PBE+D3 predicts that hexagonal Cu3O2Se (space group P-6m2, no. 187) (at 5 GPa) (remark: doubtful) has a near-Fermi-level density of states (DOS, window half-width ≈ 0.4 eV) of 0.512 states/eV per atom.